Calculated properties

Compound & System & Theory & Remark & Classical capture barrier from the configuration-coordinate curves (hole capture at charge +1) [eV] \\
\hline
aluminium nitride & C dopant on an Al site (CAl), spin magnetic moments of 1 and 0 μB in charge states +2 and +1, respectively & HISS & one vibration describes it poorly; such barriers missed their lab check, and real ones can be far lower & 0.60 \\